| formula | symmetry | theory | ΔH_mix relative to Cd4ZnS3Se2 (Imm2) and Mg4ZnS3Se2 (Imm2) [meV atom⁻¹] |
|---|---|---|---|
| Mg2Cd2ZnS3Se2 | #1 | PET-OMat-S (machine-learned potential) | -0.142 |